r²SCAN, calibrated gives Fe3V2O10 (space group P-1) (element: Fe) a ⁵⁷Fe isomer shift of 0.36 mm/s.

r²SCAN, calibrated gives TiNbFe4 (space group F-43m) (element: Fe) a ⁵⁷Fe isomer shift of -0.25 mm/s.